Simulation summary

Ir(111)-(2×2) with 0.25 ML of O in fcc sites, C atom (bonded to 3 H and C) of intact adsorbed HNEtMe, at a coverage of 0.98/nm² by r2SCAN on r2SCAN+rVV10 geometries (remark: the hole is probably overscreened in this small cell) => q_Bader(C) with the core hole (hole charge included) -1.11 e, adsorbate's uptake of Bader electrons in response to core ionisation (overstates the charge transfer) 0.30
reaction Ru(Me-amd)2(CO)2* → Ru(CH3NC(CH3)NCH2)(Me-amd)(CO)2* + H* on Ru(0001) precovered with 12.6 Si per nm², 1.59 nm² cell, Me-amd: N,N'-dimethylacetamidinate by RPBE//rev-vdW-DF2 (remark: the layer has a lower arrangement that the search missed; the surface itself rearranges; the search may have missed a lower arrangement of the layer) => apparent activation barrier, referenced to the gas-phase reactant 0.83 eV
short-circuited metal-ferroelectric-metal capacitor of P4mm PbTiO3(001) with RuO2-terminated SrRuO3(001) as the metal, 17 cation planes thick, ending in PbO, cubic perovskite SrRuO3 strained to fit the film, abrupt single-domain model, with La in place of all the outermost cations at its top interface, polarized away from the top interface, reached by spontaneous reversal from the opposite polarity, planes counted from the interface that the polarization points away from by r2SCAN+rVV10 (remark: not checked against measurements) => cation ⟨q_Bader⟩ in cation layer 1 2.16 e, cation ⟨q_Bader⟩ in cation layer 2 2.31 e, cation ⟨q_Bader⟩ in cation layer 3 1.43 e, cation ⟨q_Bader⟩ in cation layer 4 2.30 e, cation ⟨q_Bader⟩ in cation layer 5 1.43 e, cation ⟨q_Bader⟩ in cation layer 6 2.30 e
bare β-Si3N4(10-10), recoil ejection of Si from the surface, kick along the outward normal to the Si atom, which has 4 Si-N bonds to the surface and lies 0.55 Å below the highest atom, 1.32 nm² cell at 0 K by r2SCAN+rVV10 on r2SCAN geometries (remark: not checked against measurements) => unrelaxed removal energy of neutral Si (all atoms fixed) 13.64 eV
otherwise hydrogen-terminated Ge(110) surface, reaction InCl3(g) → InCl2* + Cl* (dissociative adsorption) at two bonded surface atoms (bare Ge and bare Ge), periodic surface cell, 1.36 nm² by RPBE//r2SCAN+rVV10 (remark: not checked against measurements) => precursor-state adsorption energy before reaction (negative = bound) -0.19 eV, energy of the product relative to the separated reactants -1.16 eV
gas-phase conversion of In(CH3)3 to In(CH3)2Br via protonolysis by HBr with release of CH4 by ωB97X-D3(BJ) => ΔSr(T = 298 K, P = 1 bar) -18.0 J/(mol K), zero-point energy correction to the reaction enthalpy 13.3 kJ mol⁻¹
tetragonal (P4mm) PbTiO3(001) sandwiched between short-circuited Pt(001) electrodes, 17 cation planes (PbO termination), fcc Pt in-plane strained to match the film, abrupt single-domain, top-side terminal cations entirely replaced by Ba, P away from the bottom interface, planes counted from that bottom interface by r2SCAN+rVV10 (remark: not checked against measurements) => cation ⟨q_Bader⟩ in cation layer 13 1.43 e, cation ⟨q_Bader⟩ in cation layer 14 2.31 e, cation ⟨q_Bader⟩ in cation layer 15 1.43 e, cation ⟨q_Bader⟩ in cation layer 16 2.28 e, cation ⟨q_Bader⟩ in cation layer 17 1.52 e
Be/Hf co-doped zinc-blende GaN (12.5% Be and 12.5% Hf, as fractions of cation sites), fully relaxed, single Ga36Be6Hf6N48 SQS by DFT-r2SCAN (remark: not checked against measurements) => a 4.496 angstrom
In-doped layered hexagonal GaN (8.33% of cation sites, layers held flat), on a wurtzite-phase (0001) template at -2% epitaxial strain, single quasirandom Ga44In4N48 supercell by DFT (LDA) (remark: not checked against measurements) => relative energy with respect to the wurtzite film 665.8 meV per formula unit
zinc-blende SiGe [F-43m], B on Ge's site next to a vacancy of Si, an ordered alloy, charge -1, C3v symmetry, local vibrational mode: the highest of 3, 2-fold degenerate by DFT-r2SCAN (remark: the ground state's spin is unsure; a nearby empty level may soften the modes too much; another spin is lower in r2SCAN) => harmonic wavenumber ν̃ 682 1/cm, ω_harm (64-site cell, 1 k-point) 686 1/cm, harmonic vibrational frequency with the defect's ¹¹B replaced by ¹⁰B 709 1/cm
pristine bixbyite In2O3(111), etch step CH2F2(g) → CH2F (on 1 O) + F (on 2 In) (CH2F2 breaking its C-F bond), supercell cross-section 1.78 nm² by r2SCAN+rVV10 => vacuum-referenced highest occupied eigenvalue of the slab prior to the step -6.52 eV, LUMO level of the slab before the etch step (E_vac = 0) -5.13 eV, Δμz per cell (TS − initial surface, z pointing out of the surface) 0.35 e Å
amorphous HfO2 capacitor with Ti3AlC(001) electrodes, O atom (bonded to 1 Ti at 1.98 Å and 2 Hf at 2.02 to 2.06 Å; 4.1 Å from the defect's centre; 2.0 Å into the amorphous HfO2 from the electrode's outer plane) at O on C's site (2.0 Å into the electrode from the electrode's outer plane) in a stack by PBEsol ΔSCF on r2SCAN geometries (remark: atoms' shifts narrowly missed their lab check; one small model of the interface; the stack's own moments are left out; the shift's zero is unsure by a few tenths of an eV) => O 1s XPS chemical shift from the mean binding energy 3–5.5 Å from the metal electrode in defect-free amorphous HfO2 -0.43 eV, initial-state component of the O 1s CLS vs. the mean line in defect-free a-HfO2 at 3–5.5 Å from the metal -0.08 eV, final-state contribution to the O 1s core-level shift relative to the average line 3 to 5.5 Å from the metal in defect-free amorphous HfO2 -0.35 eV